DFT results

| Crystal | Symmetry | Functional | Mean atomic volume [A^3/atom] |
|---|---|---|---|
| tetragonal Pd2DySi2 | I4/mmm | r²SCAN | 16.9 |
| hafnium zirconium nitride HfZr$_{3}$N$_{2}$ | Amm2 | r2SCAN+rVV10 | 15.8 |